[AM05] trigonal ordered In1.5Al2.5N3P in P3m1, no. 156: mean density of states in a window of roughly ±0.4 eV centred on E_F = 0.064 states/eV per atom